optB88-vdW on rev-vdW-DF2 geometries predicts that an ordered monolayer of the phosphonic acid C2H7O3P (R-PO(OH)2 → RPO3H* + ½ H2, R = ethyl) on bare Ir(111) (5.24 molecules per nm², 1 per cell) (remark: not checked against measurements; a thicker slab probably binds a little more strongly) has a reaction energy per molecule (from the uncoated surface and the gas, negative if favourable) of -1.49 eV. r2SCAN+rVV10 on rev-vdW-DF2 geometries predicts that an ordered monolayer of the amine C6H7N (R-NH2 → RNH2*, R = phenyl) on bare Ni(111) surface (4.81 molecules per nm², 2 per cell) (remark: not checked against measurements) has a reaction energy per molecule (from the uncoated surface and the gas, negative if favourable) of -0.95 eV and a work function of the uncoated surface of 5.03 eV. rev-vdW-DF2 gives an ordered monolayer of the phosphonic acid C10H6F17O3P (R-PO(OH)2 → RPO3* + H2, R = 1H,1H,2H,2H-perfluorodecyl) on bare Ag(111) (2.78 molecules per nm², 1 per cell) (remark: not checked against measurements) a reaction energy per molecule (from the uncoated surface and the gas, negative if favourable) of -0.52 eV, a reaction energy per area (from the uncoated surface and the gas, negative if favourable) of -1.4 eV/nm² and a work function of the uncoated surface of 4.77 eV. optB88-vdW on rev-vdW-DF2 geometries predicts that an ordered monolayer of the carboxylic acid C5H10O2 (R-COOH → RCOO* + H*, R = butyl, H* on a surface anion) on bare AlN(10-10) (2.59 molecules per nm², 2 per cell) (remark: not checked against measurements) has a reaction energy per molecule (from the uncoated surface and the gas, negative if favourable) of -5.05 eV. r2SCAN+rVV10 on rev-vdW-DF2 geometries gives an ordered monolayer of the alcohol C10H5F17O (R-OH → RO* + H*, R = 1H,1H,2H,2H-perfluorodecyl, H* on a surface anion) on bare monoclinic ZrO2(001) (3.73 molecules per nm², 1 per cell) (remark: not checked against measurements; the surface may rebuild to a lower form) a reaction energy per molecule (from the uncoated surface and the gas, negative if favourable) of -2.93 eV. BEEF-vdW on rev-vdW-DF2 geometries predicts that an ordered monolayer of C6H6O (R-OH → RO* + H*, R = phenyl, H* on a surface anion) on bare hex-La2O3(0001) (4.99 molecules per nm², 2 per cell) (remark: not checked against measurements; includes a rearrangement of the surface) has a reaction energy per molecule (from the uncoated surface and the gas, negative if favourable) of -1.12 eV. r2SCAN+rVV10 on rev-vdW-DF2 geometries gives an ordered monolayer of the amine C18H39N (R-NH2 → RNH2*, R = octadecyl) on bare Au(111) surface (3.92 molecules per nm², 2 per cell) (remark: not checked against measurements; without the herringbone reconstruction; not every molecule is bonded to the surface) a reaction energy per molecule (from the uncoated surface and the gas, negative if favourable) of -2.13 eV. BEEF-vdW on rev-vdW-DF2 geometries predicts that an ordered monolayer of the amine C6H7N (R-NH2 → RNH2*, R = phenyl) on bare α-Al2O3(1-102) (4.11 molecules per nm², 2 per cell) (remark: not checked against measurements) has a reaction energy per molecule (from the uncoated surface and the gas, negative if favourable) of -1.41 eV. optB88-vdW on rev-vdW-DF2 geometries predicts that an ordered monolayer of the phosphonic acid C2H7O3P (R-PO(OH)2 → RPO3H* + H*, R = ethyl, H* on a surface anion) on clean rutile TiO2(110) slab (2.61 molecules per nm², 1 per cell) (remark: not checked against measurements; sensitive to the slab's thickness) has a reaction energy per molecule (from the uncoated surface and the gas, negative if favourable) of -2.86 eV. r2SCAN+rVV10 on rev-vdW-DF2 geometries gives an ordered monolayer of the carboxylic acid C12H25NO2 (R-COOH → RCOO* + ½ H2, R = 11-aminoundecyl) on bare Rh(111) surface (5.36 molecules per nm², 1 per cell) (remark: not checked against measurements) a reaction energy per molecule (from the uncoated surface and the gas, negative if favourable) of -1.93 eV and a work function of the uncoated surface of 5.25 eV. rev-vdW-DF2 gives an ordered monolayer of the thiol C7H8S (R-SH → RS* + ½ H2, R = benzyl) on bare Pt(111) surface (5 molecules per nm², 2 per cell) (remark: not checked against measurements) a reaction energy per molecule (from the uncoated surface and the gas, negative if favourable) of -1.83 eV, a reaction energy per area (from the uncoated surface and the gas, negative if favourable) of -9.2 eV/nm² and a work function of the uncoated surface of 5.96 eV. optB88-vdW on rev-vdW-DF2 geometries predicts that an ordered monolayer of the thiol C11H22S (R-SH → RS* + H*, R = undec-10-enyl, H* on a surface anion) on clean rutile SnO2(110) slab (3.11 molecules per nm², 2 per cell) (remark: not checked against measurements; sensitive to the slab's thickness) has a reaction energy per molecule (from the uncoated surface and the gas, negative if favourable) of -3.01 eV. BEEF-vdW on rev-vdW-DF2 geometries gives an ordered monolayer of the alcohol C18H38O (R-OH → RO* + ½ H2, R = octadecyl) on bare Cu(100) surface (5.26 molecules per nm², 2 per cell) (remark: not checked against measurements) a reaction energy per molecule (from the uncoated surface and the gas, negative if favourable) of -1.15 eV and a work function of the uncoated surface of 4.74 eV. optB88-vdW on rev-vdW-DF2 geometries gives an ordered monolayer of the phosphonic acid C6H6F9O3P (R-PO(OH)2 → RPO3H* + ½ H2, R = 1H,1H,2H,2H-perfluorohexyl) on bare Co(0001) surface (3.17 molecules per nm², 1 per cell) (remark: not checked against measurements) a reaction energy per molecule (from the uncoated surface and the gas, negative if favourable) of -2.41 eV. rev-vdW-DF2 gives an ordered monolayer of the thiol C6H6S (R-SH → RS* + ½ H2, R = phenyl) on bare (100)-oriented TiC surface (3.06 molecules per nm², 2 per cell) (remark: not checked against measurements) a reaction energy per molecule (from the uncoated surface and the gas, negative if favourable) of -1.19 eV, a reaction energy per area (from the uncoated surface and the gas, negative if favourable) of -3.6 eV/nm² and a work function of the uncoated surface of 4.69 eV. BEEF-vdW on rev-vdW-DF2 geometries gives an ordered monolayer of the carboxylic acid C7H6O2 (R-COOH → RCOO* + ½ H2, R = phenyl) on bare (110)-oriented RuAl surface (3.99 molecules per nm², 2 per cell) (remark: not checked against measurements; r2SCAN+rVV10's magnetism here may be an artefact) a reaction energy per molecule (from the uncoated surface and the gas, negative if favourable) of -1.37 eV and a work function of the uncoated surface of 4.91 eV. optB88-vdW on rev-vdW-DF2 geometries gives an ordered monolayer of the amine C18H39N (R-NH2 → RNH2*, R = octadecyl) on bare tetragonal SrTiO3(001), TiO2-ended (4.95 molecules per nm², 3 per cell) (remark: not checked against measurements) a reaction energy per molecule (from the uncoated surface and the gas, negative if favourable) of -3.18 eV. r2SCAN+rVV10 on rev-vdW-DF2 geometries gives an ordered monolayer of the phosphonic acid C12H27O3P (R-PO(OH)2 → RPO3H* + H*, R = dodecyl, H* on a surface anion) on bare (110)-oriented RuO2 surface (3.4 molecules per nm², 2 per cell) (remark: not checked against measurements; r2SCAN+rVV10's magnetism here may be an artefact; a proton has passed between the heads, so the equation gives their average form; without spin, though the layer may be magnetic) a reaction energy per molecule (from the uncoated surface and the gas, negative if favourable) of -4.19 eV. BEEF-vdW on rev-vdW-DF2 geometries predicts that an ordered monolayer of the amine C4H11N (R-NH2 → RNH2*, R = butyl) on bare (100)-oriented MgO surface (3.25 molecules per nm², 2 per cell) (remark: not checked against measurements) has a reaction energy per molecule (from the uncoated surface and the gas, negative if favourable) of -0.65 eV. r2SCAN+rVV10 on rev-vdW-DF2 geometries gives an ordered monolayer of the thiol C12H23F3S (R-SH → RS* + ½ H2, R = 12,12,12-trifluorododecyl) on bare Ta(110) surface (3.72 molecules per nm², 2 per cell) (remark: not checked against measurements) a reaction energy per molecule (from the uncoated surface and the gas, negative if favourable) of -4.15 eV and a work function of the uncoated surface of 5.01 eV. rev-vdW-DF2 predicts that an ordered monolayer of the carboxylic acid C7H5F9O2 (R-COOH → RCOO* + ½ H2, R = 1H,1H,2H,2H-perfluorohexyl) on bare Ru(0001) surface (3.17 molecules per nm², 2 per cell) (remark: not checked against measurements) has a reaction energy per molecule (from the uncoated surface and the gas, negative if favourable) of -1.70 eV, a reaction energy per area (from the uncoated surface and the gas, negative if favourable) of -5.4 eV/nm² and a work function of the uncoated surface of 5.33 eV. rev-vdW-DF2 predicts that an ordered monolayer of the amine C6H7N (R-NH2 → RNH2*, R = phenyl) on bare Al(111) surface (4.15 molecules per nm², 2 per cell) (remark: not checked against measurements; a thicker slab binds a little more weakly; not every molecule is bonded to the surface) has a reaction energy per molecule (from the uncoated surface and the gas, negative if favourable) of -0.90 eV and a reaction energy per area (from the uncoated surface and the gas, negative if favourable) of -3.7 eV/nm². rev-vdW-DF2 gives an ordered monolayer of the amine C12H27N (R-NH2 → RNH2*, R = dodecyl) on bare rutile GeO2(110) (4.2 molecules per nm², 3 per cell) (remark: not checked against measurements; sensitive to the slab's thickness; not every molecule is bonded to the surface) a reaction energy per molecule (from the uncoated surface and the gas, negative if favourable) of -2.31 eV and a reaction energy per area (from the uncoated surface and the gas, negative if favourable) of -9.7 eV/nm².